First-principles data

[PBEsol + Landauer transport] Σ5 (001) twist grain boundary in fcc Cu (remark: the same calculation in r2SCAN missed its lab check): specific resistance = 0.160 fΩ m², mean electron reflection probability = 15.1 %, Landauer conductance per area = 0.9430 ×10¹⁵ S/m²